{"compound": "CF3CO on the (111) surface of iridium precovered with 3.9 nitrogen atoms per nm²", "system": "in-plane cell area 1.03 nm²", "method": "rev-vdW-DF2", "smallest bond length between O of the adsorbate and Ir of the surface [angstrom]": 2.17, "smallest bond length between C of the adsorbate and Ir of the surface [angstrom]": 1.97, "d(O–C) in the adsorbate [angstrom]": 1.26, "C–C bond distance in the adsorbate [angstrom]": 1.55, "longest intra-adsorbate C-F bond length [angstrom]": 1.35}